Computed values

- Sr2EuPtO6 (strontium europium platinum oxide) (P21/c): r²SCAN volume 14 A^3/atom
- TiCu2 intermetallic (Cmcm): r²SCAN abs(C_Q) for Cu 8.01 MHz, highest Cu NQR frequency 4.04 MHz
- MgP2 (magnesium phosphide) (P21/c): r²SCAN ΔE_hull 64 meV/atom, cohesive energy per atom 3.30 eV atom⁻¹, D_calc 2.06 g/cm^3
- Sc2Hf2N3 (C2/m): r²SCAN abs(C_Q) for Hf 803 MHz, highest Hf NQR frequency 172 MHz
- BaCa2Zn2Ge2 (barium calcium zinc germanide) (R-3m): r²SCAN abs(C_Q) for Ca 1.62 MHz, highest Ca NQR frequency 0.348 MHz, principal EFG component V_zz at the Zn site 3.73 ×10²¹ V/m², EFG asymmetry (Zn) 0.00, abs(C_Q) for Zn 11.0 MHz, highest Zn NQR frequency 3.30 MHz
- ScAuZn intermetallic (P-62m): r²SCAN mean net atomic charge of Sc from Bader analysis 1.64 e, mean net atomic charge of Au from Bader analysis -1.62 e, mean net atomic charge of Zn from Bader analysis -0.02 e
- Zn2SeS (R3m): r²SCAN Zn 3d orbital occupancy per atom 10, occupied Zn 3d band center relative to the valence band maximum -6.44 eV, Se 4p orbital occupancy per atom 5.2, occupied Se 4p band center relative to the valence band maximum -2.46 eV, S 3p orbital occupancy per atom 5.2, occupied S 3p band center relative to the valence band maximum -2.97 eV
- ZrPd6Si4 (zirconium palladium silicide) (P-6m2): r²SCAN mean Zr Bader volume 14.8 Å^3, mean Pd Bader volume 16.7 Å^3, mean Si Bader volume 12.2 Å^3
- BaPdZn2 intermetallic (R-3m): r²SCAN mean net atomic charge of Ba from Bader analysis 1.20 e, mean net atomic charge of Pd from Bader analysis -1.00 e, mean net atomic charge of Zn from Bader analysis -0.10 e
- Sr3CoRuO6 (strontium cobalt ruthenium oxide) (C2/c): r2SCAN+U rigidity modulus 58.3 GPa, tensile modulus 149 GPa, Poisson's ratio 0.28, D_calc 5.78 g/cm^3, bulk modulus (K) 113 GPa, universal elastic anisotropy (A_U) 0.24
- InGa2Sn2 intermetallic (P4/mbm): r²SCAN enthalpy of formation 0.2 eV atom⁻¹
- Hg2C2S3I4 (P21/c): r2SCAN+rVV10 mean net atomic charge of Hg from Bader analysis 0.47 e, mean net atomic charge of C from Bader analysis -0.51 e, mean net atomic charge of S from Bader analysis 0.37 e, mean net atomic charge of I from Bader analysis -0.26 e
- Ba3Ga2O6 (barium gallium oxide) (I4/mmm): r²SCAN rigidity modulus 49.1 GPa, tensile modulus 128 GPa, Poisson's ratio 0.30, D_calc 6.33 g/cm^3, bulk modulus (K) 107 GPa, universal elastic anisotropy (A_U) 1.8
- MgFe2O(PO4)2 (Pnma): HSE06 theoretical minimum direct band gap 3.30 eV
- ordered Ta0.5Nb0.5O2 (C2/m): r²SCAN r2SCAN band gap without spin-orbit coupling 0.28 eV
- C16H11F3O (P-1): r2SCAN+rVV10 theoretical E_gap 2.1 eV
- ordered AgTe0.5Se0.5S (Cmc21): r2SCAN+rVV10 enthalpy of formation 0.0 eV atom⁻¹
- La2Rh4GeP3 (P-4m2): r²SCAN ρλ product along the least favorable axis 49.9 ×10⁻¹⁶ Ω m², charge-current spin polarization P_j 4 %
- GaBi (P4/nmm): r2SCAN+rVV10 Ga 4s PDOS at E_F (states/eV/Ga atom) 0.064, Ga 4p PDOS at E_F (states/eV/Ga atom) 0.16, Bi 6s PDOS at E_F (states/eV/Bi atom) 0.031, Bi 6p PDOS at E_F (states/eV/Bi atom) 0.35
- Ta6Cr5Fe intermetallic (Immm): r²SCAN plasma frequency ω_p 5.06 eV, root-mean-square Fermi velocity 4.78 ×10⁵ m/s, ρ_0 × λ 10.2 ×10⁻¹⁶ Ω m², smallest principal plasma frequency 4.80 eV, largest intraband plasma frequency 5.46 eV, best-axis ρλ 8.76 ×10⁻¹⁶ Ω m²
- Na2IrTeO6 (R3): r²SCAN Te–O nearest-neighbor distance 1.95 Å, Ir–O nearest-neighbor distance 2.01 Å, Na–O nearest-neighbor distance 2.27 Å
- C20H16N2O8 (P-1): r2SCAN with spin–orbit coupling r2SCAN-calculated gap including spin-orbit effects 2.04 eV
- Ba2Zn4Ga3Si (barium zinc gallium silicide) (P-4m2): r²SCAN mean net atomic charge of Ba from Bader analysis 1.21 e, mean net atomic charge of Zn from Bader analysis -0.18 e, mean net atomic charge of Ga from Bader analysis -0.38 e, mean net atomic charge of Si from Bader analysis -0.58 e
- MgHfPd intermetallic (P4/nmm): r²SCAN DOS at E_F with SOC 0.52 per eV per atom